We ran PBE+D3(BJ) on a freestanding sheet of GaCBr (two monolayers stacked with a 180° twist, bromine above gallium) and found that its interlayer binding energy E_b of the two sheets is 0.287 J m⁻².

We ran DFT (PBEsol) on Cu4O2SeS (P2) (1 + 1 superlattice) and found that its N(E) within ~0.4 eV of E_F is 0.417 states/eV per atom.

We ran DFT (PBEsol) on SnTiBa₂O₆ (P4/mmm, No. 123) and found that its lattice constant a is 4.060 angstrom, its unit-cell parameter c is 8.086 angstrom, its mass per unit volume is 6.694 g cm⁻³, its ⟨d_NN⟩ is 2.164 angstrom and its average distance d_avg from Ba to the 12 nearest atoms is 2.867 angstrom.

When SnHfSrBaO₆ (F4̄3m, No. 216) (1/1 superlattice) is calculated with DFT (PBE) (remark: doubtful), the hole effective mass (harmonic mean over directions) is 1.213 m_e.

When RbCsBr₂ (P4/mmm, No. 123) (4/4 superlattice) is calculated with PET-MAD-S 1.6+D3(BJ) (machine-learned potential), the average volume per atom is 37 Å^3/atom.

We ran DFT (PBEsol) on Ta₂Zr₂C₂PN (P4/mmm, No. 123) (2/2 superlattice) and found that its average volume per atom is 13 Å^3/atom.

We ran revPBE+D3(BJ) on a freestanding sheet of B₂S₂Te (parallel bilayer, S-on-S stacking) and found that its calculated energy gap is 0.0 eV.

We ran AM05 on Cs2IBr (P4/mmm) (1 + 1 superlattice) and found that its hole effective mass (harmonic mean over directions) is 0.869 m_e, its modulus of rigidity (Hill average) is 6.13 GPa, its Young's modulus (Voigt–Reuss–Hill average) is 15.38 GPa, its Hill-averaged Poisson ratio is 0.255, its aggregate compressional wave velocity V_P is 2.079 km/s and its polycrystalline shear wave velocity is 1.193 km/s.